{"compound": "substitutional Sc on the Rh site 0.8 Å below the Si-terminated (011) surface of MnP-type RhSi", "system": "lattice parameters b < a < c, Sc moves off the lattice site on relaxation", "method": "rev-vdW-DF2", "remark": "this method missed its lab check on pure metals", "substitutional energy of Sc at the Rh site (μ_Sc and μ_Rh from the pure solids) [eV]": 0.57, "ΔE_seg (this site minus the equivalent site at 3.3 Å depth) [eV]": -0.25}
{"compound": "Hf-substituted CoSi2(110) (one Co replaced in the terminating Co/Si plane)", "system": "optimized geometry has Hf off its nominal site", "method": "rev-vdW-DF2", "remark": "this method missed its lab check on pure metals", "formation energy of substitutional Hf on the Co site, referenced to solid Hf and ferromagnetic solid Co [eV]": 0.46, "ΔE_seg (this site minus the equivalent site at 3.8 Å depth) [eV]": -1.89}
{"compound": "substitutional Ru at the Mo site 4.6 Å below the Mo/Si-terminated (110) surface of tetragonal MoSi2", "method": "rev-vdW-DF2", "remark": "this method missed its lab check on pure metals", "substitutional energy of Ru at the Mo site (μ_Ru and μ_Mo from the pure solids) [eV]": 0.37}
{"compound": "Hf_Ti defect 5.1 Å beneath the Si/Ti-terminated (210) surface of TiSi", "system": "axis convention b < c < a", "method": "r2SCAN+rVV10 on rescaled rev-vdW-DF2 geometries", "remark": "the same calculation in rev-vdW-DF2 missed its lab check on pure metals", "substitutional energy of Hf at the Ti site (μ_Hf and μ_Ti from the pure solids) [eV]": 0.08}
{"compound": "substitutional Ir at the Ti site 1.3 Å below the Al-terminated Al3Ti(110) surface", "method": "r2SCAN+rVV10 on rescaled rev-vdW-DF2 geometries", "remark": "the same calculation in rev-vdW-DF2 missed its lab check on pure metals", "substitutional energy of Ir at the Ti site (μ_Ir and μ_Ti from the pure solids) [eV]": -0.33, "ΔE_seg (this site minus the equivalent site at 4.0 Å depth) [eV]": 0.01}
{"compound": "Ir_Rh defect 3.7 Å below the Rh(100) surface", "method": "RPBE on rescaled rev-vdW-DF2 geometries", "remark": "the same calculation in rev-vdW-DF2 missed its lab check on pure metals", "substitutional energy of Ir at the Rh site (μ_Ir and μ_Rh from the pure solids) [eV]": -0.06}
{"compound": "Pd-substituted PtSi(011) (Si-terminated, one Si → Pd, site depth 3.1 Å)", "system": "cell edges b₀ < a₀ < c₀", "method": "r2SCAN+rVV10 on rescaled rev-vdW-DF2 geometries", "remark": "the same calculation in rev-vdW-DF2 missed its lab check on pure metals", "substitutional energy of Pd at the Si site (μ_Pd and μ_Si from the pure solids) [eV]": 1.07, "ΔE_seg (this site minus the equivalent site at 5.1 Å depth) [eV]": 0.11}
{"compound": "Ir_Pt defect 2.3 Å below the Pt(111) surface", "method": "RPBE on rescaled rev-vdW-DF2 geometries", "remark": "the same calculation in rev-vdW-DF2 missed its lab check on pure metals", "substitutional energy of Ir at the Pt site (μ_Ir and μ_Pt from the pure solids) [eV]": 0.26, "ΔE_seg (this site minus the equivalent site at 4.6 Å depth) [eV]": 0.04}
{"compound": "Ag substituted for a single top-layer atom at the (111) face of ferromagnetic Ni", "method": "BEEF-vdW on rescaled rev-vdW-DF2 geometries", "remark": "the same calculation in rev-vdW-DF2 missed its lab check on pure metals", "formation energy of substitutional Ag on the Ni site, referenced to solid Ag and ferromagnetic solid Ni [eV]": 0.13, "ΔE_seg (this site minus the equivalent site at 4.0 Å depth) [eV]": -1.10}
{"compound": "substitutional Pd at the Ti site 0.6 Å below the Si/Ti-terminated C54-TiSi2(131) surface", "system": "lattice parameters a < b < c", "method": "RPBE on rescaled rev-vdW-DF2 geometries", "remark": "the same calculation in rev-vdW-DF2 missed its lab check on pure metals", "substitutional energy of Pd at the Ti site (μ_Pd and μ_Ti from the pure solids) [eV]": 0.42, "ΔE_seg (this site minus the equivalent site at 4.6 Å depth) [eV]": -0.70}
{"compound": "single Rh-for-Ru substitution in the uppermost atomic plane of Ru(10-10)", "method": "BEEF-vdW on rescaled rev-vdW-DF2 geometries", "remark": "the same calculation in rev-vdW-DF2 missed its lab check on pure metals", "substitutional energy of Rh at the Ru site (μ_Rh and μ_Ru from the pure solids) [eV]": -0.39, "ΔE_seg (this site minus the equivalent site at 4.6 Å depth) [eV]": -0.35}
{"compound": "Ni/Si-terminated NiSi(010) with one Si atom in the outermost plane replaced by Pd", "system": "cell edges b₀ < a₀ < c₀", "method": "r2SCAN+rVV10 on rescaled rev-vdW-DF2 geometries", "remark": "the same calculation in rev-vdW-DF2 missed its lab check on pure metals", "substitutional energy of Pd at the Si site (μ_Pd and μ_Si from the pure solids) [eV]": 0.50, "ΔE_seg (this site minus the equivalent site at 5.0 Å depth) [eV]": -1.07}
{"compound": "Nb in place of one Cu atom in the top plane of the Cu(111) surface", "method": "r2SCAN+rVV10 on rescaled rev-vdW-DF2 geometries", "remark": "the same calculation in rev-vdW-DF2 missed its lab check on pure metals", "substitutional energy of Nb at the Cu site (μ_Nb and μ_Cu from the pure solids) [eV]": 1.55, "ΔE_seg (this site minus the equivalent site at 4.1 Å depth) [eV]": 0.17}
{"compound": "Sc substituted for a single top-layer atom at the (0001) face of ferromagnetic Co", "method": "r2SCAN+rVV10 on rescaled rev-vdW-DF2 geometries", "remark": "the same calculation in rev-vdW-DF2 missed its lab check on pure metals", "formation energy of substitutional Sc on the Co site, referenced to solid Sc and ferromagnetic solid Co [eV]": -0.88, "ΔE_seg (this site minus the equivalent site at 4.0 Å depth) [eV]": -1.42}
{"compound": "K at an Ru site in a-Ru80P20", "system": "mean across local environments, one per site", "method": "RPBE on r2SCAN geometries", "remark": "not checked against measurements; a learned potential made the glass", "E_sub with μ_K and μ_Ru set to the bulk elements [eV]": 4.31}
{"compound": "one Nb atom filling a single Al vacancy 4.2 Å beneath the Al/Ru-terminated (110) facet of RuAl", "method": "r2SCAN+rVV10 on rescaled rev-vdW-DF2 geometries", "remark": "the same calculation in rev-vdW-DF2 missed its lab check on pure metals; the slab may have a lower magnetic state", "substitutional energy of Nb at the Al site (μ_Nb and μ_Al from the pure solids) [eV]": -0.23}